Calculated properties

optB86b-vdW on r2SCAN geometries run on iridium dioxide (P4₂/mnm, tetragonal), Mo dopant on an Ir site (Mo_Ir) (remark: not checked against measurements) finished: heat of solution of molybdenum (references: bulk Mo and bulk Ir) = -3.14 eV
PBEsol on rescaled r2SCAN geometries run on HfC (Fm-3m), interstitial Cl, most stable site, Cl taken from HCl with release of H2 (remark: not checked against measurements) finished: solution energy without ZPE correction = 5.18 eV, solution energy E_sol with r²SCAN ZPE = 5.19 eV
RPBE on r2SCAN geometries run on titanium monocarbide (Fm3̄m, cubic), vanadium dopant on a Ti site (remark: not checked against measurements) finished: heat of solution of vanadium (references: bulk V and bulk Ti) = 0.67 eV
RPBE on r2SCAN geometries run on trinickel silicide (Pm3̄m, cubic), Cd dopant on a Si site (Cd_Si), element-rich limits at μi = μi(pure element) or where a vacancy formation energy reaches zero, other compounds neglected (remark: not checked against measurements) finished: dissolution energy of Cd from bulk Cd (Ni-rich) = 0.91 eV, dissolution energy of Cd from bulk Cd (Si-rich) = 2.61 eV